1. BaSeS (Cmcm, no. 63), V_Ba⁰ defect, 30-atom cell: r2SCAN+D3(BJ) average outward breathing displacement of the defect's nearest neighbours 0.089 Å, maximum host-atom displacement Δr_max 0.183 Å